Simulation summary

hexagonal YCo3Ni2 [P6/mmm], magnetic moments in a 120° arrangement by PBEsol → electronic DOS in a window of about ±0.2 eV centered on the Fermi energy 1.775 states/eV per atom, largest atomic spin magnetic moment 0.046 μ_B